Within r2SCAN meta-GGA, amorphous (Al$_{2}$O$_{3}$)$_{0.476}$(SiO$_{2}$)$_{0.413}$(K$_{2}$O)$_{0.111}$ (remark: a learned potential made the glass) is found to have a static dielectric constant of 6.214.
Within r2SCAN meta-GGA, amorphous Ga75Mg25 oxide (remark: a learned potential made the glass) is found to have a static dielectric constant of 10.137.
Within r2SCAN meta-GGA, amorphous B$_{64}$H$_{16}$Si$_{12}$C$_{8}$ (density 2.343 g/cm³) (remark: a learned potential made the glass) is found to have a static dielectric constant of 13.755.
amorphous (SiO$_{2}$)$_{0.895}$(Al$_{2}$O$_{3}$)$_{0.066}$(B$_{2}$O$_{3}$)$_{0.039}$ was studied in r2SCAN meta-GGA (remark: a learned potential made the glass), where its static dielectric constant equals 3.786.
Within r2SCAN+rVV10, amorphous Ge$_{23}$Te$_{30}$Se$_{47}$ (at.%) (remark: a learned potential made the glass) is found to have a static dielectric constant of 12.8.
Within r2SCAN meta-GGA, amorphous (Nb$_{2}$O$_{5}$)$_{0.299}$(HfO$_{2}$)$_{0.429}$(TiO$_{2}$)$_{0.273}$ (remark: a learned potential made the glass) is found to have a static dielectric constant of 22.111.
Within r2SCAN meta-GGA, amorphous (ZrO$_{2}$)$_{0.817}$(Nb$_{2}$O$_{5}$)$_{0.112}$(La$_{2}$O$_{3}$)$_{0.071}$ (remark: a learned potential made the glass) is found to have a static dielectric constant of 25.441.
amorphous Si$_{39}$C$_{29}$H$_{18}$N$_{14}$ (density 1.949 g/cm³) was studied in r2SCAN meta-GGA (remark: a learned potential made the glass), where its static dielectric constant equals 6.811.
amorphous (HfO$_{2}$)$_{0.93}$(TiO$_{2}$)$_{0.07}$ was studied in r2SCAN meta-GGA (remark: a learned potential made the glass), where its static dielectric constant equals 19.666.
amorphous Ge50Se27Te23 was studied in r2SCAN meta-GGA (remark: a learned potential made the glass), where its static dielectric constant equals 27.716.
Within r2SCAN meta-GGA, amorphous (In$_{2}$O$_{3}$)$_{0.468}$(ZnO)$_{0.387}$(Ga$_{2}$O$_{3}$)$_{0.145}$ (remark: a learned potential made the glass) is found to have a static dielectric constant of 14.733.
Within r2SCAN meta-GGA, amorphous (ZnO)$_{0.428}$(SnO$_{2}$)$_{0.416}$(In$_{2}$O$_{3}$)$_{0.156}$ (remark: a learned potential made the glass) is found to have a static dielectric constant of 15.042.
Within r2SCAN meta-GGA, amorphous (HfO$_{2}$)$_{0.54}$(SiO$_{2}$)$_{0.32}$(ZrO$_{2}$)$_{0.14}$ (remark: a learned potential made the glass) is found to have a static dielectric constant of 14.534.
Within r2SCAN meta-GGA, non-crystalline Al₀.₃₄La₀.₂₆Hf₀.₂₅Lu₀.₁₅O₁.₆₂ (remark: a learned potential made the glass) is found to have a static dielectric constant of 16.452.
amorphous Al$_{0.65}$Y$_{0.27}$Si$_{0.08}$O$_{1.299}$N$_{0.161}$ was studied in r2SCAN meta-GGA (remark: a learned potential made the glass), where its static dielectric constant equals 10.504.
non-crystalline Si₀.₇₁Na₀.₁₉Al₀.₁O₁.₆₇ was studied in r2SCAN meta-GGA (remark: a learned potential made the glass), where its static dielectric constant equals 4.862.